Computed values

Formula  Space group  System  Functional  Remark  Result
MoO2(acac)2 adsorbed on Mo(110) precovered with 4.6 NH per nm²  -  1.75 nm² cell, acac: acetylacetonate  r2SCAN+rVV10//rev-vdW-DF2  the same calculation in rev-vdW-DF2 missed its lab check on clean surfaces  adsorption energy (negative if bound) -6.15 eV
α-quartz SiO2  P3221  N on O's site next to S on O's site, charge 0, spin 1/2, about C1 symmetry, nucleus: O with 2 Si at 1.60 to 1.61 Å, 5.37 Å from the atom with the most spin  hybrid DFT (HSE06)  -  isotropic ¹⁷O hyperfine coupling a -2.39 MHz; axial ¹⁷O hyperfine coupling b (A∥ = a + 2b) -1.44 MHz; quadrupole coupling eQVzz/h of ¹⁷O -5.40 MHz; field-gradient asymmetry η 0.24; net spin on the atom (in its Voronoi cell) 0.008 electrons; net p spin on the atom (in its PAW sphere) 0.006 electrons